PtCoSi (Pm) / RPBE / D(E) averaged from about 0.2 eV below to about 0.2 eV above EF 0.712 states/eV per atom / spin polarization near the Fermi level -60.43 % / highest spin magnetic moment among all atomic sites 1.438 μB
TlO4F (F-43m) / GGA-PBE / D(E) averaged from about 0.2 eV below to about 0.2 eV above EF 2.279 states/eV per atom